Simulation summary

| formula | space group | system | theory | remark | result |
|---|---|---|---|---|---|
| NaLiAl2Se4 | P4/mmm | - | PET-OMAD-S (machine-learned potential) | - | elastic stiffness constant C44 29.20 GPa |
| Bi4MnFe7O18 | P1 | - | PBE+U | - | largest local magnetic moment (spin contribution) 4.290 μB |
| Al4SbPS3 | P-6m2 | - | DFT-PBE | - | calculated band gap Eg 0.00 eV |
| AuGaBr4 | C2/m | - | PBE+D3(BJ) | doubtful | harmonic mean of the directional hole effective masses 2.701 mₑ |
| Hf2Nb3N5 | R-3m | - | PET-OMat-S (machine-learned potential) | - | bulk modulus K 271 GPa |
| SnSi3O8 | Pmm2 | +2% uniaxial strain along [001] | DFT-HSE06 | - | calculated band gap Eg 4.79 eV |
| HfRu5 | F-43m | - | DFT-PBE | - | density ρ 12.21 g cm⁻³; avg. NN distance rNN 2.682 angstrom; lattice constant a 7.191 angstrom; d_avg (Ru site to first-shell neighbours) 2.731 angstrom |
| VTaCSi | R3m | uniaxially strained by -2% along [0001] | LAK | - | mean density of states in a window of roughly ±0.2 eV centred on EF 0.828 states/eV per atom; mean Fermi velocity ⟨vF⟩ 3.779 10⁵ m/s |